Simulation summary

Within GGA-PBEsol, PbCO4 (I41md) (remark: doubtful: it includes the strain energy of another functional's geometry) is found to have an enthalpy of formation of -0.88 eV per atom. Within TASK, Zr<sub>3</sub>Se<sub>2</sub>S<sub>4</sub> (P-1) is found to have a directionally averaged hole effective mass (harmonic mean) of 0.836 m0. Within LDA, GaGe<sub>2</sub>SbTe<sub>5</sub> (P3m1) is found to have a DOS within ~0.2 eV of E<sub>F</sub> of 0.294 states/eV per atom. Within SevenNet-0 (machine-learned potential), TiZr<sub>4</sub>N<sub>5</sub> (Immm) is found to have a modulus of rigidity (Hill average) of 104.0 GPa, an isotropic Young's modulus in the Voigt–Reuss–Hill (VRH) scheme of 276.1 GPa, a Voigt-Reuss-Hill Poisson ratio ν<sub>VRH</sub> of 0.327, a longitudinal sound velocity v<sub>l</sub> (polycrystalline) of 7.729 km s⁻¹, a transverse acoustic velocity v<sub>T</sub> in polycrystalline form of 3.917 km s⁻¹ and a Debye temperature from elastic constants of 573.7 K. Within GGA-PBEsol, Al<sub>2</sub>NP (Pmn2<sub>1</sub>) is found to have a volume per atom of 14.6 Å3/atom. Within GGA-PBE, V9Co2As4 (P4/mbm) is found to have a volume per atom of 13.7 Å3/atom. Within PBE+D3(BJ), ZnSiN<sub>2</sub> (zinc silicon nitride) (P-6m2) (3 GPa) is found to have a volume per atom of 11.2 Å3/atom. When unstrained SiO2 (quartz, P3121) is measured, the band gap is 9.0 eV (approximate). α-quartz silica (P3<sub>2</sub>21) ([0001] axis strained uniaxially by -1.2%) was studied in PBE+D4, where its computed E<sub>gap</sub> equals 5.80 eV. Li<sub>2</sub>TiO<sub>3</sub> (lithium metatitanate) (Immm) (under +3.38% shear between [001] and [100]) was studied in GW (G₀W₀@PBEsol), where its computed lowest direct band-gap energy E<sub>dir</sub> equals 4.335 eV. Cu<sub>2</sub>In<sub>3</sub> (C2/m) was studied in r²SCAN, where its DOS within ~0.2 eV of E<sub>F</sub> equals 0.346 states/eV per atom. NbVW2 (P2/m) (P2/m order with 75% unlike pairs) was studied in GGA-PBE, where its DOS within ~0.4 eV of E<sub>F</sub> equals 0.791 states/eV per atom and its total energy with respect to the P2/m configuration with 50% unlike-atom pairs equals -3.320 meV/atom. Within PET-OMAD-S (machine-learned potential), InLiO (P4/mmm) (biaxially strained by +4.5% in the (110) plane) is found to have a volume per atom of 13.7 Å3/atom. Ge<sub>3</sub>Si (P3m1) (under +5.4% shear between [1-100] and [0001]) was studied in GFN1-xTB (tight binding), where its energy difference ΔE with respect to the unstrained lattice equals 6.037 meV/atom and its shear component of the stress tensor equals 1.508 GPa. MnTe (manganese telluride) (P6<sub>3</sub>/mmc) (biaxially strained by +1.2% in the (0001) plane) was studied in GGA-PBEsol, where its perpendicular strain ε<sub>⊥</sub> along the (0001) normal equals -0.986 %. Within GGA-PBEsol, Zn2HfSnN4 (Pc) (+1.5% uniaxial strain along [010]) is found to have a directionally averaged hole effective mass (harmonic mean) of 1.452 m0. Within GGA-PBEsol, Ru<sub>3</sub>Al<sub>4</sub> (Cm) (with the lattice vectors of Co<sub>3</sub>Al<sub>4</sub>) is found to have a DOS within ~0.2 eV of E<sub>F</sub> of 0.499 states/eV per atom.